α-AgGaO2 [R-3m], +2.25% biaxial strain in the (0001) plane
functional: WC
CBM effective mass: 0.31 m_0

Zr4GaSi [I422], under an applied pressure of 6 GPa
functional: optPBE-vdW
atomic volume: 19.1 Å3/atom

CaYCo2Al [Imm2]
functional: MACE-MPA-0 (machine-learned potential)
remark: without LO-TO splitting
highest Γ-point phonon frequency: 287 1/cm

SiCl2F3Br [Cmce], under an applied pressure of 0.5 GPa
functional: HSE12s+SOC
CBM effective mass: 2.12 m_0

A15 Nb3Si, +2.4% uniaxial deformation along [001]
functional: r2SCAN
remark: doubtful
energy difference ΔE with respect to the unstrained lattice: 3.695 meV atom⁻¹

In3BSb4 [P4/mmm]
functional: HSE06
remark: doubtful: it includes the strain energy of another functional's geometry
enthalpy of formation: 0.38 eV/atom

C20H28O4 [P-1]
functional: r²SCAN+D4
theoretical band gap: 3.03 eV

V2CrMn3 [R-3m]
functional: r2SCAN
mean density of states in a window of roughly ±0.2 eV centred on E_F: 1.583 states/eV per atom
isotropic shear modulus μ (Hill approximation): 72.85 GPa
aggregate Young's modulus Y (VRH): 200.0 GPa
C11: 386.9 GPa
C12: 204.2 GPa
C13: 192.3 GPa

RaCr2Bi2 [I4/mmm], under an applied pressure of 0.5 GPa
functional: TM
mean density of states in a window of roughly ±0.2 eV centred on E_F: 0.569 states/eV per atom
maximum local spin moment: 3.725 μ_B

BaAgSeF [P4/nmm]
functional: LDA
directionally averaged hole effective mass (harmonic mean): 0.540 m_0
isotropic shear modulus μ (Hill approximation): 30.73 GPa
aggregate Young's modulus Y (VRH): 80.75 GPa
C11: 129.1 GPa
C12: 44.50 GPa

Co3Pd2Pt3 [P3m1]
functional: PBEsol
net magnetic moment μ: 0.93 Bohr magnetons per atom

fcc Co, -3% uniaxial deformation along [001]
functional: PBEsol+SOC
net magnetic moment μ: 1.62 Bohr magnetons per atom
measured: unstrained Co (close-packed cubic, Fm-3m): saturation moment per atom = 1.7 μB

BaPb4S5 [Immm], keeping the BaPb4Se5 lattice
functional: PBEsol
theoretical band gap: 1.14 eV

Ni5AgIn9 [P31m], +2% biaxial strain in (0001), no Poisson relaxation
functional: MACE-MPA-0 (machine-learned potential)
energy difference ΔE with respect to the unstrained lattice: 8.299 meV atom⁻¹
average in-plane normal stress (+ tensile, − compressive): 3.297 GPa

Ag2MgC2O6 [R-3]
functional: r2SCAN
enthalpy of formation: -1.48 eV/atom

PtV2S6 [C2/m], under an applied pressure of 3 GPa
functional: PBEsol+DMFT
maximum PM-phase persistent d-shell moment: 0.035 μ_B
largest unscreened (instantaneous) d-shell local moment: 1.749 μ_B
quasiparticle mass enhancement: 1.060

CaZn [Cmcm]
functional: HSE06
theoretical band gap: 0.00 eV

Cr2Cu3Ge [P63/mmc]
functional: PBEsol
remark: not the ground state
reflectivity at 589 nm: 55.77 %
refractive index at a wavelength of 589 nm: 2.823
k at 589 nm: 3.304
refractive index at a wavelength of 193 nm: 1.613
k at 193 nm: 2.006

CmO2 [Fm-3m], (111)-plane biaxial strain: -1.5%
functional: PBEsol
net magnetic moment μ: 2.00 Bohr magnetons per atom

Sc2MnCuSi4 [Amm2], (001)-plane biaxial strain: +2.4%
functional: BEEF-vdW
mean density of states in a window of roughly ±0.2 eV centred on E_F: 0.500 states/eV per atom
energy difference ΔE with respect to the unstrained lattice: 14.91 meV atom⁻¹
average in-plane normal stress (+ tensile, − compressive): 6.739 GPa

ZrNi2Cd5 [I4/mmm]
functional: r2SCAN
atomic volume: 17.9 Å3/atom

HfFe5B2 [Immm]
functional: PBEsol
enthalpy of formation: -0.38 eV/atom

CeCu2BiO2Se2 [P4mm]
functional: MACE-MPA-0 (machine-learned potential)
C44: 15.39 GPa
Poisson's ratio (Voigt–Reuss–Hill average): 0.325
polycrystalline P-wave velocity: 3.571 km s⁻¹
polycrystalline shear wave velocity: 1.819 km s⁻¹
Θ_D (elastic): 232.6 K

VMnIrRh [Pmmm], (001)-plane biaxial strain: +1.5%
functional: LDA
mean density of states in a window of roughly ±0.2 eV centred on E_F: 0.864 states/eV per atom
mean Fermi velocity ⟨v_F⟩: 4.234 10⁵ m/s
spin polarization P close to the Fermi level: -20.05 %
maximum local spin moment: 1.750 μ_B
magnetocrystalline anisotropy K per atom (K > 0 for an easy axis): -0.112 meV atom⁻¹
K_MCA (> 0 for an easy axis): -1.405 MJ/m³